Q: What does hybrid DFT (HSE06) give for Sc6Pd2GaSn3 (I4mm)?
A: The formation energy per atom is -0.7 eV/atom.

Task: estimate the MS0 result for SrPt2Si (P6222) (remark: doubtful: it includes the strain energy of another functional's geometry).
Answer: formation energy per atom -0.9 eV/atom

Q: What does SevenNet-l3i5+D3(BJ) (machine-learned potential) give for a sheet of GaSeF (Pnnm) (1 layer)?
A: The formation energy per atom is -1.4 eV/atom.

Task: estimate the hybrid DFT (HSE06) result for Au2AgZn (R-3m) (remark: doubtful: it includes the strain energy of another functional's geometry).
Answer: formation energy per atom -0.1 eV/atom

Q: What does DFT (r2SCAN) give for Al2TeSe4 (I4/m)?
A: The formation energy per atom is -0.7 eV/atom.

Task: estimate the DFT (r2SCAN) result for SrFeRhAs2 (I-4m2).
Answer: formation energy per atom -0.7 eV/atom

Task: estimate the hybrid DFT (HSE06) result for LaPtPdIn (R3m) (remark: doubtful: it includes the strain energy of another functional's geometry).
Answer: formation energy per atom -1.0 eV/atom

Task: estimate the r2SCAN+SOC result for GaAl2P2Sb (Cm).
Answer: formation energy per atom -0.5 eV/atom